First-principles data

Compound	Symmetry	System	Method	Result
Co3Ru	P-6m2	(0001) slab, sites: 1	RPA, on RPBE's structures	adsorption energy of H in the RPA -0.24 eV; adsorption energy of CO in the RPA -1.32 eV; adsorption energy of H less that of CO in the RPA 1.07 eV
RuPt	R-3m	(0001) slab, sites: 2	RPA, on RPBE's structures	adsorption energy of H in the RPA -0.17 eV; adsorption energy of CO in the RPA -0.83 eV; adsorption energy of H less that of CO in the RPA 0.66 eV
ThGa	I41/amd	(001) slab, sites: 1	RPA, on RPBE's structures	adsorption energy of H in the RPA -0.32 eV; adsorption energy of N in the RPA -0.82 eV; adsorption energy of H less that of N in the RPA 0.51 eV
ScTiN2	R-3m	(10-14) slab, sites: 1	RPA, on RPBE's structures	adsorption energy of H in the RPA 0.69 eV